## BiAgSeS in P2/m
r²SCAN+D4 results
ΔH_mix relative to AgBiSe2 (R-3m) and AgBiS2 (R-3m): 9.178 meV per atom